Calculated properties

Ag₃Au₂In in C2/m, No. 12 was studied in r²SCAN, where its degree of current spin polarization (negative when minority-spin dominated) equals 0.00 %, its smallest principal plasma frequency equals 7.50 eV, its ωp (maximum over directions) equals 8.56 eV, its resistivity–MFP product equals 9.8 10⁻¹⁶ Ω m², its ρ × λ (best axis) equals 8.9 10⁻¹⁶ Ω m² and its ρ0λ along the worst transport axis equals 11.3 10⁻¹⁶ Ω m².
Within r²SCAN+D4, Ti₂NTe₂ in I4/mmm, No. 139 (remark: the magnetic order is undecided) is found to have a magnetic moment of 0.15 μB/atom.
Within r²SCAN+rVV10, Li6Nb2O7 in P-1 is found to have a volume per atom of 9.7 Å³ per atom.
Within r²SCAN+rVV10, InSn₃As in Pmn2₁, No. 31 is found to have a magnetic moment of 0.00 μB/atom.
Within HSE06, Ti₂TeO₆ in Pbcn, No. 60 is found to have a calculated smallest direct gap of 3.62 eV, a calculated E_gap with SO coupling of 3.54 eV, a D_calc of 5.03 g/cc and an energy relative to competing phases of 79 meV per atom.
La₂NiOs₃ in R-3m, No. 166 was studied in r²SCAN, at 300 K with vibrations, where its mean atomic volume at T = 300 K (r²SCAN, lattice vibrations included) equals 18.74 Å³ per atom.
Within r²SCAN+rVV10, KTlGa2Te3 in C2/m is found to have a volume per atom of 33.9 Å³ per atom.
ScC in Pmmn, No. 59 was studied in r²SCAN, where its G equals 97 GPa and its tensile modulus equals 241 GPa.
Within r²SCAN+U, CuO in C2/c, No. 15 is found to have a K0 of 131 GPa.
BiSbSeS₃ in C2/m, No. 12 (wavelength: 530, thickness: 500, diameter: 5, bias: 0, gap: HSE06, bands: semilocal) was studied in a photodiode's simulation (drift-diffusion, with HSE06's gap and AMSET on r²SCAN's bands), where its photodiode f_3dB equals 9.02 GHz, its QE at 530 nm equals 100 %, its η × f_3dB equals 9.02 GHz and its saturation photocurrent density equals 5035.0 A/cm².
Cs₂GeCl₃F in Pnma, No. 62 was studied in DD-r²SCANH with spin-orbit coupling, where its offset of the lowest direct gap above the band gap computed with DD-r²SCANH equals 0.00 eV.
Within r²SCAN, Ti₈C₄N₃ in C2/m, No. 12 is found to have a magnetic moment of 0.00 μB/atom.
The (112) surface plane of LaSnS in P4/nmm, No. 129 was studied in r²SCAN+rVV10, where its workfunction equals 3.13 eV.
Within r²SCAN+rVV10, Na3TaSeS3 in R3c is found to have a highest piezoelectric coupling k² for thickness-longitudinal vibration of 8.5 %, a largest d33 over all crystal orientations of 24.0 pC/N, a highest longitudinal piezoelectric stress constant of 0.55 C m⁻², a highest e31,f of a substrate-clamped film of 0.29 C m⁻², a highest longitudinal piezoelectric g constant of 235.6 mV m/N and a highest thin-film figure of merit for energy harvesting (e31,f²/ε) of 1.0 GPa.
Within r²SCAN, LiSc₂Ni₂CuSn₂ in R3m, No. 160 is found to have a D_calc of 6.88 g/cc, an energy relative to competing phases of 41 meV per atom, an atomisation energy per atom of 4.20 eV atom⁻¹ and a DOS at EF of 0.22 per eV per atom.
Within r²SCAN, CdZn₂Sb₃ in P2₁/c, No. 14 is found to have a G of 26 GPa and a tensile modulus of 67 GPa.
Within r²SCAN+U, CuWO4 in P-1 is found to have a D_calc of 5.96 g/cc. In experiments on CuWO4 (distorted wolframite, P-1), the density is 7.79 g/cm³ (single crystal, X-ray density, X-ray diffraction).
Within r²SCAN, SrZnO₂ in Cmcm, No. 63 is found to have a formation energy from the elements of -2.32 eV atom⁻¹.
MnCo₂Al₃ in P-3m1, No. 164 was studied in r²SCAN, where its formation energy from the elements equals -0.40 eV atom⁻¹.
Within HSE06, on the structure from r²SCAN+U, graftonite-type Fe₃(PO₄)₂ is found to have an ε∞ of 3.05.
The (120) surface plane of CaMn₄O₅ in I-4, No. 82 was studied in r²SCAN+U, where its surface energy per unit area equals 1.06 J m⁻².
Within r²SCAN, BC2N in R3m is found to have a D_calc of 3.48 g/cc, an energy relative to competing phases of 281 meV per atom and an atomisation energy per atom of 6.96 eV atom⁻¹.
ZnTiMoO6 in R3 was studied in HSE06, where its ε∞ equals 4.51, its frequency of the lowest-lying optic mode at the zone centre equals 148 cm-1 and its ω_max(Γ) with LO–TO splitting equals 908 cm-1.
Within r²SCAN+rVV10, the (110) surface plane of Si₃(BO₃)₄ in F-43c, No. 219 (remark: perhaps lowered by a distortion) is found to have a surface energy per unit area of 1.19 J m⁻².
Within r²SCAN+rVV10, LiCuAsP₃ in Pc, No. 7 is found to have a magnetic moment of 0.00 μB/atom.
Within strained cells' stresses (r²SCAN), Cu₂AuVSe₄ in P-42m, No. 111 (temperature: 600, bands: hse06, carriers: holes, doping: 19) is found to have a longitudinal elastic constant supplied to AMSET of 65 GPa.
BaAg₃ in Pmma, No. 51 was studied in r²SCAN+rVV10, where its volume per atom equals 25.4 Å³ per atom.
Within revTPSS, Y2Os3In in R-3m is found to have a D_calc of 12.70 g/cc and a DOS at EF of 1.17 per eV per atom.
Within r²SCAN, the (231) surface of Sc2WB6 in Pbam is found to have a workfunction of 4.12 eV.
CsGa₅Te₈ in I-4m2, No. 119 (temperature: 600, bands: hse06, carriers: holes, doping: 19) was studied in AMSET without the carriers' screening of phonons (r²SCAN's bands fitted to HSE06's, with spin-orbit coupling), where its AMSET-predicted Seebeck coefficient α at nh = 10¹⁹ cm⁻³ and T = 600 K equals 447 μV/K, its p-type PF_max (AMSET, 600 K) equals 8.6 μW/(cm K²), its maximum p-type power factor along the best axis at 600 K from AMSET equals 8.9 μW/(cm K²), its ratio of the maximum p-type power factor along the best axis to the worst-axis power factor at the same carrier concentration (AMSET, 600 K) equals 1.1 and its peak p-type ZT at 600 K with an assumed lattice thermal conductivity equals 0.38.
Within r²SCAN, Ca₂YP₂ in P-3m1, No. 164 is found to have a minimum ħω_p over polarizations of 0.73 eV, an ωp,mid/ωp,max (principal values) of 1, a flat-surface solar absorptance of 69 %, a luminous transmittance in daylight (200 nm film) of 0.00 %, a localised surface plasmon Q factor (−ε1/ε2) for 555 nm light of 0.00 and a reflectivity at 555 nm of 37 %.
Within G₀W₀@r²SCAN, TaBeB in I4₁md, No. 109 (remark: a lower bound) is found to have a τh at 2 eV (G₀W₀) of 32.9 fs and a G0W0 hole inelastic mean free path at 2 eV of 15.3 nm.